CH$_3$CH$_2$C adsorbate on Ru(0001)
functional: rev-vdW-DF2
shortest C-Ru distance (adsorbate C, surface Ru): 2.02 Å
r$_{max}$(C–C), adsorbate-internal bonds: 1.53 Å
carbon–hydrogen bond length in the adsorbate: 1.10 Å

CF$_3$COOH/RuAl(110) adsorption system with a bare substrate, coverage 1.00 per nm², intact
functional: rev-vdW-DF2
shortest adsorbate–surface C–Ru distance: 2.06 Å

cyclo[CH$_2$CH$_2$CHCHCH] on Ru/Si-terminated RuSi(110) in the CsCl structure type
functional: rev-vdW-DF2
shortest C-Ru distance (adsorbate C, surface Ru): 2.23 Å
r$_{max}$(C–C), adsorbate-internal bonds: 1.56 Å